Simulation summary

| Formula | Symmetry | Case | Functional | Remark | Result |
|---|---|---|---|---|---|
| Tc2Y5O12 | C2/m, no. 12 | - | r²SCAN shifted to the HSE06 gap | - | refractive index at 589 nm for light polarized at 4° to b 1.84; principal refractive index at 589 nm (axis inclined 21° to c) 2.09; refractive index n at 39° from [100] (λ = 589 nm) 2.23 |
| AlMnTi | Amm2, no. 38 | - | DFT-r2SCAN | - | C11 224 GPa; C12 36.2 GPa; C13 33.5 GPa; C22 226 GPa; C23 30.7 GPa; C33 219 GPa |
| Zn5AuPt6 | Immm, no. 71 | - | DFT-r2SCAN | metallic, and in good metals electrons carry most of the heat | K/G 3.22; longitudinal wave velocity 4.17 km/s; speed of sound (transverse waves) 1.95 km/s; Debye-averaged speed of sound 2.20 km/s; Debye temperature 268 K; lower limit of lattice thermal conductivity 0.75 W/(m K) |
| Nb2Ta8Zr | C2/m, no. 12 | - | DFT-r2SCAN | - | ω_p 6.14 eV; r.m.s. Fermi speed 4.37 ×10⁵ m/s; product of resistivity and mean free path 6.04 ×10⁻¹⁶ Ω m²; smallest intraband plasma frequency 5.31 eV; largest principal value of ω_p 7.30 eV; figure of merit ρλ along the optimal transport axis 4.25 ×10⁻¹⁶ Ω m² |
| Mn5ZnCl12 | C2/m, no. 12 | - | r²SCAN+U+rVV10 | - | NN Zn–Cl separation 2.47 angstrom; NN Mn–Cl separation 2.54 angstrom |
| Sc4Co2Ga5 | P2/m | - | DFT-r2SCAN | - | principal EFG component V_zz at the Co site -3.65 ×10²¹ V/m²; cobalt electric field gradient (EFG) asymmetry parameter 0.90; magnitude of C_Q(Co) 37.1 MHz; position of the highest-frequency peak in the cobalt NQR spectrum 7.26 MHz |
| Mn2WTi | P4/mmm, no. 123 | - | DFT-r2SCAN | - | ρλ product along the least favorable axis 16.0 ×10⁻¹⁶ Ω m² |
| PtNiTl2O6 | C2/m, no. 12 | - | r²SCAN+U | - | average Bader charge of Tl 1.56 e; average Bader charge of Ni 1.38 e; average Bader charge of Pt 1.65 e; average Bader charge of O -1.02 e |
| ZnAu4Cu2 | I4/mmm, no. 139 | - | DFT-r2SCAN | - | interband imaginary permittivity ε″ at 3 eV 7.0; interband imaginary permittivity ε″ at 5 eV 4.6 |
| La2O2Se | P-3m1 | - | DFT-r2SCAN | - | bulk modulus B_0 98 GPa |
| Ru5Zr4Mg | P4/mmm, no. 123 | 99Ru Mössbauer spectrum | DFT-r2SCAN | - | mean isomer shift δ with respect to metallic ruthenium -0.13 mm/s |
| C12H14O10 | P-1, no. 2 | - | r²SCAN+rVV10 | - | m*_h,a 11 m_e |